[r2SCAN+rVV10] Li5Sr2Sb4 (Immm): atomic volume = 24.1 Å³/atom